Simulation summary

Calculations on nitrogen incorporated on the carbon sublattice (N_C) (site 4 of 4) in C5 Ge3 Si8 (P-4, No. 81) (1 in 10) with GGA-PBEsol (remark: doubtful) yield a ΔE_sub of -0.49 eV.
With PET-OMat-S (machine-learned potential), we obtain for As substituting for Se (site 2 of 5) in Cd4Hg2SSe5 (P3m1) (1 in 15) a ΔE_sub of 1.78 eV.
Calculations on carbon incorporated on the nitrogen sublattice (C_N) (next to 1 In and 5 Sc) in In1 N5 Sc4 (C2/m, No. 12) (1 in 15) with GGA-PBE yield a ΔE_sub of 3.55 eV.
Calculations on phosphorus incorporated on the sulfur sublattice (P_S) in vysotskite (PdS) (1 in 16) with GGA-PBE yield a ΔE_sub of 0.71 eV.
With GGA-PBEsol, we obtain for hafnium incorporated on the titanium sublattice (Hf_Ti) (11-fold site) in Pd3 Si2 Ti2 (R3m, No. 160) (1 in 8) a ΔE_sub of -0.21 eV.
Calculations on iron incorporated on the manganese sublattice (Fe_Mn) in rutile MnF2 (1 in 8) with r²SCAN yield a ΔE_sub of 1.65 eV.
With MACE-MPA-0 (machine-learned potential), we obtain for lead incorporated on the antimony sublattice (Pb_Sb) in Hf3 Sb1 (P63/mmc, No. 194) (1 in 6) a ΔE_sub of 0.97 eV.
Calculations on oxygen incorporated on the nitrogen sublattice (O_N) (next to 3 Ge and 1 Zn) in Ge1 N2 Zn1 (R3m, No. 160) (1 in 14) with DFT-LDA yield a ΔE_sub of -0.96 eV.
With GGA-PBE, we obtain for Cl substituting for O (site 2 of 5) in Cd2Zn3O5 (Cm) (1 in 15) a ΔE_sub of 1.09 eV.
Calculations on zirconium incorporated on the strontium sublattice (Zr_Sr) in Pt2 Sr1 (Fd-3m, No. 227) (1 in 8) with PET-OMat-S (machine-learned potential) yield a ΔE_sub of 0.95 eV.
With GGA-PBEsol, we obtain for gallium incorporated on the silicon sublattice (Ga_Si) in Ge2 Si1 Sn1 (R3m, No. 160) (1 in 7) (remark: doubtful: it includes the strain energy of another functional's geometry) a ΔE_sub of -0.26 eV.
With GGA-PBE, we obtain for aluminum incorporated on the beryllium sublattice (Al_Be) in Be1 Br2 (P3121, No. 152) (1 in 9) a ΔE_sub of 1.37 eV.